First-principles data

Q: What does LDA give for Ga2Te3 (space group I41md) (-1.5% biaxial strain in the (001) plane)?
A: The cell volume per atom is 32.2 Å3/atom.

Q: What does vdW-DF2 give for In1 P1 Pd5 (space group P4/mmm)?
A: The density of states N(E) averaged over approximately E$_F$ ± 0.2 eV is 0.200 states/eV per atom.